DFT results

Calculations on tetragonal CrRh (space group No. 123) with HSE12 yield a ΘD (elastic) of 593.7 K. Calculations on rhombohedral CsIrS₂ (space group No. 166) with GGA-PBEsol yield a ΘD (elastic) of 292.2 K. With GGA-PBEsol, we obtain for Mg2Zn3SSe4 (space group R3m) a ΘD (elastic) of 267.0 K. With HSE, we obtain for orthorhombic TiIr (space group No. 63) a ΘD (elastic) of 380.1 K. Calculations on Sr2AgZn (space group Fm-3m) with GGA-PBEsol yield a ΘD (elastic) of 200.5 K. With HSE, we obtain for rhombohedral La₂Rh (space group No. 166) a ΘD (elastic) of 152.5 K. With GGA-PBEsol, we obtain for rhombohedral Hf₄Pt₃NiGe₄ (space group No. 160) a ΘD (elastic) of 296.9 K. With GGA-PBEsol, we obtain for monoclinic K₅H₃F₂ (space group No. 12) a ΘD (elastic) of 321.2 K.